Simulation summary

compound; symmetry; case; theory; theoretical band gap [eV]
half-Heusler AlLiSi; -; -; HSE06; 0.71
trigonal CaP2Zn2; #164; -2% uniaxial strain parallel to [0001]; HSE06@PBE; 1.42